Calculated properties

Compound & Functional & Remark & lg(k$_{fwd}$/s⁻¹) at 200 °C & lg(k$_{fwd}$/s⁻¹) at 300 °C & lg(k$_{fwd}$/s⁻¹) at 400 °C & log10(k$_{rev}$/s⁻¹) at 300 °C, per site at unit coverages & Reactive sticking coefficient at 300 °C (log10) \\
\hline
reaction Mo(CH2CHCH2)Cp(CO)2* → MoCp(CO)2* + CH2CHCH2* on Mo(111) & harmonic transition-state theory on optB88-vdW//rev-vdW-DF2 & the same calculation in rev-vdW-DF2 missed its lab check on barriers & 12.0 & 12.5 & 12.8 & -2.0 & 0.0 \\